DFT results

DFT-PBE gives SrHgPCl (space group Pmm2, No. 25) a hole mass (harmonic mean over directions) of 1.057 m_e, a shear modulus (Hill average) of 10.80 GPa, a Young's modulus (Hill average) of 27.86 GPa, a Poisson's ratio (Hill average) of 0.290 and a longitudinal speed of sound in a polycrystal of 2.703 km/s.